Computed values

Crystal  Method  Energy from the start [eV]
Si supercell with 1 Si removed and 1 O and 2 H inserted (structure 282661)  Ours   (PBEsol)  -0.68